Simulation summary

## adsorbate-free Ir (111) facet, surface Ir atom (bonded to H and 9 Ir; 0.1 Å above the adsorbate-free surface's top heavy atom) beside intact adsorbed GaMe3, coverage 0.98 per nm²
r2SCAN+rVV10 results
remark: at best metastable, as a reacted form is lower
interatomic distance between bonded Ir and H atoms: 1.97 Å
shortest Ir–Ir bond length: 2.71 Å
maximum Ir–Ir bond length: 2.74 Å